DFT results

Formula  Space group  Method  Result
SrCo3Ga2 intermetallic  P6/mmm  r²SCAN  volume 16.2 Å³ per atom
WPtCu intermetallic  P-6m2  r2SCAN+SOC  formation energy -0.03 eV per atom